DFT results

crystal & symmetry & case & functional & remark & result & measured \\
\hline
B4C & Cm & - & vdW-DF2 & in the model cell's axes, which needn't be the real crystal's & elastic constant C11 498 GPa; elastic constant C12 79.3 GPa; elastic constant C13 82.8 GPa; elastic constant C33 532 GPa; elastic constant C44 214 GPa; elastic constant C66 186 GPa & - \\
LiGaO2 & Pna21 & on the r2SCAN structure & HISS & - & computed least direct gap 6.07 eV & band gap = 5.6 eV (orthorhombic) \\